Compound & Symmetry & System & Method & Remark & Work function [eV] \\
\hline
ZrTaSi & P4/nmm & (100) surface, 9.5 Å film & r2SCAN meta-GGA & - & 4.04 \\
(11-20) trigonal CHfTeZr surface & P-3m1 & 8.7 Å film & r2SCAN meta-GGA & - & 3.99 \\
SnAs & - & (110) film, about 12 Å thick & WC & - & 4.52 \\
Cu7Zn2 & P-62m & (10-10) surface, 6.0 Å film & r2SCAN meta-GGA & - & 4.61 \\
(100) tetragonal Ba2Bi surface & I4/mmm & 5.2 Å film & DFT (PBEsol) & - & 2.05 \\
(100) tetragonal Ag4BaPd2 surface & I4/mmm & 10.5 Å film & DFT-LDA & - & 3.52 \\
(11-20) hexagonal B4FeTa surface & P6/mmm & 9.3 Å film & r2SCAN meta-GGA & doubtful: the cells may be in different spin or electronic states, so their differences needn't come from the stated change & 4.90 \\
(001) monoclinic Mo5V2 surface & C2/m & 20.4 Å film & r2SCAN meta-GGA & - & 3.71 \\
(100) tetragonal NTa2Zr surface & P4/nmm & 8.2 Å film & HSE06 hybrid DFT & - & 3.43 \\
(11-20) rhombohedral HgMnTe2 surface & R-3m & 7.6 Å film & HSEsol & doubtful: this k-mesh is coarse for a metal & 4.68 \\
(110) cubic CoCuInSc surface & F-43m & 8.8 Å film & HSE06 hybrid DFT & doubtful & 3.94 \\
Au3Sn2Bi & P21/m & (010) surface, 8.4 Å film & r2SCAN meta-GGA & - & 4.30 \\